{"formula": "zinc-blende AlAs", "sg": "F-43m", "case": "temperature: 450", "xc": "Boltzmann equation in r²SCAN+rVV10", "lattice thermal conductivity (κ_xx + κ_yy + κ_zz)/3 at 450 K (r2SCAN, BTE) [W/(m K)]": 58.66, "minimum over directions of the lattice thermal conductivity κ_l at 450 K from r2SCAN Boltzmann transport [W/(m K)]": 58.66, "ratio of κ_L in the most conductive direction to that in the least conductive at 450 K (Boltzmann transport, r²SCAN)": 1.00, "⟨Γ/ω⟩ (phonon BTE, r2SCAN, 450 K) [%]": 0.46, "fraction of the phonon thermal conductivity carried by interband tunneling at 450 K (r2SCAN BTE) [%]": 0.39}
{"formula": "Ga2Si2O7", "sg": "C2/c", "case": "temperature: 450, grain: 33", "xc": "Boltzmann equation in r²SCAN", "lattice thermal conductivity (κ_xx + κ_yy + κ_zz)/3 at 450 K (r2SCAN, BTE) [W/(m K)]": 7.95, "⟨Γ/ω⟩ (phonon BTE, r2SCAN, 450 K) [%]": 2.01, "fraction of the phonon thermal conductivity carried by interband tunneling at 450 K (r2SCAN BTE) [%]": 6.92, "direction-averaged κ_L (r2SCAN, phonon BTE, 450 K, grain size 33 nm) [W/(m K)]": 3.49}